Calculated properties

Nb on Zn's site in MgZn3Se4 (P-43m) (an ordered alloy) was studied in r²SCAN, where its distance from the Nb atom to its nearest neighbour, Se (charge 0) equals 2.63 Å and its displacement of the Nb atom from the lattice site (charge 0) equals 0.03 Å.